Calculated properties

| compound | space group | system | method | computed band gap [eV] |
|---|---|---|---|---|
| CdZn4Te5 | I-4 | (100) surface, 19.4 Å film | HISS+SOC | 2.14 |
| rhombohedral AlZr2N(11-20) surface | #166 | 6.4 Å film | DFT (PBEsol) | 0.00 |
| monoclinic RhRb3Cl2F4 | #12 | - | r2SCAN meta-GGA | 2.12 |
| monoclinic ReWTaS6 | #8 | 2D form, 3 layers | HSE12s+SOC | 1.11 |
| tetragonal La4SrTe5(1 0 0) surface | #139 | 4.5 Å film | HSEsol | 0.00 |
| orthorhombic Y3AsS2(1 0 0) surface | #71 | 5.9 Å film | HSE06 hybrid DFT | 0.00 |
| monoclinic Bi2Sb4Se4Te5 | #8 | 2D form, 2 layers | rVV10 | 0.18 |
| trigonal ZrHf2SiC4(11-20) surface | #156 | 5.2 Å film | r2SCAN meta-GGA | 0.74 |